First-principles data

Q: What does DFT (PBEsol) give for Sn_6/ML-MoTe2 (ML = monolayer) (before reaction with the surface) (remark: the same calculation in r2SCAN+rVV10 missed its lab check; the flat form isn't level)?
A: The relative energy of the upright or heaped isomer with respect to the flat-lying isomer is -1.25 eV.